Simulation summary

| Compound | Theory | Remark | κAF(100 K) [W/mK] | κAF(150 K) [W/mK] | κAF(200 K) [W/mK] | κAF(250 K) [W/mK] | κAF(400 K) [W/mK] | κAF(500 K) [W/mK] |
|---|---|---|---|---|---|---|---|---|
| melt-quenched amorphous In–Ge–Sn–W–O (19.5 at.% In, 7.4 at.% Ge, 5 at.% Sn, 3.5 at.% W and 64.6 at.% O) | r²SCAN+rVV10 | a learned potential made the glass; this method failed its lab check; its conductivities tend to be low | 0.379 | 0.489 | 0.562 | 0.614 | 0.696 | 0.721 |